- AgCuZnSiSe4 in I-4, +0.5% biaxial strain in the (100) plane: PBEsol (remark: without LO-TO splitting) highest phonon wavenumber at q = 0 (without LO–TO splitting) 391 cm^-1
- Sc3GaAlN5 in R3m, +3% uniaxial strain along [0001], other dimensions held: r2SCAN (remark: without LO-TO splitting) highest phonon wavenumber at q = 0 (without LO–TO splitting) 742 cm^-1
- NiCu3In2 in P-3m1, +2.4% biaxial strain in the (10-10) plane, other dimensions held: PBEsol (remark: without LO-TO splitting) highest phonon wavenumber at q = 0 (without LO–TO splitting) 188 cm^-1
- MoPt3 in Pmmn: PET-OMat-S (machine-learned potential) (remark: without LO-TO splitting) highest phonon wavenumber at q = 0 (without LO–TO splitting) 186 cm^-1